DFT results

- AlHCl₂(ads) on Al₃Ti(110) with Al termination: rev-vdW-DF2 ZPE change on adsorption 0.03 eV, Bader net charge Q_ads -1.28 e, work function change upon adsorption at one adsorbate per 1.4 nm² 0.31 eV, highest-frequency harmonic mode of the adsorbate 1290 1/cm
- ScBr3 adsorbed on Al/Sc-terminated Al3Sc(111): rev-vdW-DF2 ZPE change on adsorption 0.02 eV, Bader net charge Q_ads -0.54 e, work function change upon adsorption at one adsorbate per 1.16 nm² 0.32 eV, highest-frequency harmonic mode of the adsorbate 237 1/cm
- AlH₂I adsorbed on the Al/Rh-terminated RhAl(110) surface: rev-vdW-DF2 (remark: a bond is so stretched that an adsorbate may be little more than its pieces; some starts fell apart, so it may be short-lived) ZPE change on adsorption 0 eV, Bader net charge Q_ads 0.67 e, work function change upon adsorption at one adsorbate per 1.01 nm² -0.03 eV, highest-frequency harmonic mode of the adsorbate 1757 1/cm
- Si₂H₆ adsorbed on RhSi(011) (MnP type, b < a < c setting) with Si termination: rev-vdW-DF2 (remark: some starts fell apart, so it may be short-lived) ZPE change on adsorption -0.02 eV, Bader net charge Q_ads -0.07 e, work function change upon adsorption at one adsorbate per 1.58 nm² -0.28 eV, highest-frequency harmonic mode of the adsorbate 2152 1/cm
- Mo(CH2CHCH2)Cp(CO)2 adsorbed on Mo(321): rev-vdW-DF2 (remark: some starts fell apart, so it may be short-lived) ZPE change on adsorption -0.29 eV, Bader net charge Q_ads -3.02 e, work function change upon adsorption at one adsorbate per 1.67 nm² -0.43 eV, highest-frequency harmonic mode of the adsorbate 3140 1/cm
- HF/t-WSi₂(112) (Si-terminated): rev-vdW-DF2 ZPE change on adsorption 0.03 eV, Bader net charge Q_ads -0.09 e, work function change upon adsorption at one adsorbate per 1.24 nm² 0.35 eV, highest-frequency harmonic mode of the adsorbate 3540 1/cm
- EtCpH adsorbed on the Rh(211) surface, EtCpH: 1-ethylcyclopentadiene: rev-vdW-DF2 ZPE change on adsorption 0 eV, Bader net charge Q_ads -0.06 e, work function change upon adsorption at one adsorbate per 1.07 nm² -0.84 eV, highest-frequency harmonic mode of the adsorbate 3094 1/cm
- CH2CHCHCCH2 adsorbed on Si-terminated PtSi(011) (axes b < a < c): rev-vdW-DF2 ZPE change on adsorption 0.08 eV, Bader net charge Q_ads -1.18 e, work function change upon adsorption at one adsorbate per 1.58 nm² -0.39 eV, highest-frequency harmonic mode of the adsorbate 3094 1/cm
- iridium acetylacetonate complex Ir(acac)3 adsorbed on Ir(111), acac: acetylacetonate: rev-vdW-DF2 ZPE change on adsorption -0.06 eV, Bader net charge Q_ads -0.43 e, work function change upon adsorption at one adsorbate per 1.61 nm² -1.87 eV, highest-frequency harmonic mode of the adsorbate 3112 1/cm
- SiH3Cl adsorbed on Si-terminated NiSi2(111): rev-vdW-DF2 ZPE change on adsorption 0.02 eV, Bader net charge Q_ads -0.03 e, work function change upon adsorption at one adsorbate per 1.15 nm² -0.13 eV, highest-frequency harmonic mode of the adsorbate 2191 1/cm
- NO adsorbed on the Co/Si-terminated CoSi(100) surface: rev-vdW-DF2 ZPE change on adsorption 0.08 eV, Bader net charge Q_ads -0.29 e, work function change upon adsorption at one adsorbate per 1.17 nm² 0.02 eV, highest-frequency harmonic mode of the adsorbate 1806 1/cm
- TiCl₃ adsorbed on Al-terminated γ-TiAl(110): rev-vdW-DF2 ZPE change on adsorption 0.02 eV, Bader net charge Q_ads -1.11 e, work function change upon adsorption at one adsorbate per 1.37 nm² 0.32 eV, highest-frequency harmonic mode of the adsorbate 341 1/cm
- NO adsorbed on Ni/Si-terminated NiSi(111): rev-vdW-DF2 ZPE change on adsorption 0.06 eV, Bader net charge Q_ads -2.23 e, work function change upon adsorption at one adsorbate per 1.16 nm² 0.12 eV, highest-frequency harmonic mode of the adsorbate 715 1/cm
- HCHO adsorbed on Al-terminated θ-CuAl2(001): rev-vdW-DF2 ZPE change on adsorption 0.09 eV, Bader net charge Q_ads -1.69 e, work function change upon adsorption at one adsorbate per 1.46 nm² -0.10 eV, highest-frequency harmonic mode of the adsorbate 2991 1/cm
- Si₂Cl₆(ads) on TaSi₂(10-12) with Si termination: rev-vdW-DF2 ZPE change on adsorption 0.02 eV, Bader net charge Q_ads -0.08 e, work function change upon adsorption at one adsorbate per 1.53 nm² -0.08 eV, highest-frequency harmonic mode of the adsorbate 581 1/cm
- SiBr₄ on (110)-oriented tetragonal MoSi₂ with a mixed Mo/Si terminating layer: rev-vdW-DF2 ZPE change on adsorption -0.01 eV, Bader net charge Q_ads -0.82 e, work function change upon adsorption at one adsorbate per 1.25 nm² 0.62 eV, highest-frequency harmonic mode of the adsorbate 398 1/cm